Simulation summary

When NbRuSi2 (niobium ruthenium silicide) [P4/nmm, no. 129] is calculated with HSE12s, the calculated bandgap energy is 0.0 eV. When the Mg-Zr-Ir-Al compound MgZrIrAl [F-43m, no. 216] is calculated with HSEsol, the calculated bandgap energy is 1.4 eV. When KCaAs (potassium calcium arsenide) [P4/nmm, no. 129] (constrained to the KCaP lattice) is calculated with r²SCAN+D3(BJ), the calculated bandgap energy is 2.1 eV. We ran PET-OMat-S (machine-learned potential) on the Sr-Zr-Cu compound SrZrCu2 [P4/mmm, no. 123] and found that its bulk modulus B is 56 GPa. We ran PBEsol on the Mn-Rh-Al compound MnRh2Al3 [P4/mmm, no. 123] (under biaxial strain of -0.75% in the (001) plane) (remark: without LO-TO splitting) and found that its highest optical phonon frequency at Γ is 410 1/cm. When LiSrP (lithium strontium phosphide) [P4/nmm, no. 129] is calculated with AFQMC, the energy of cohesion is 3.381 eV atom⁻¹. When HgZn3Se4 (mercury zinc selenide) [Amm2, no. 38] is calculated with r2SCAN, the atomic volume is 24 Å3/atom. We ran PET-OMat-S (machine-learned potential) on Cd6 Se1 Te5 [P-4m2, no. 115] and found that its min. optical phonon freq. at Γ (imag. as negative) is 26.57 1/cm.